Calculated properties

1. Cs4TeSe5 [Cm]: r2SCAN mean Te NN distance 2.558 Å, mean Se NN distance 2.454 Å
2. ordered CsK₀.₅Rb₀.₅Te₀.₅Se₂.₅ [Cm, monoclinic]: HSE06 mean Te NN distance 2.539 Å, mean Se NN distance 2.436 Å
3. Ca2SiTe3Se [Amm2]: PBEsol mean Te NN distance 2.736 Å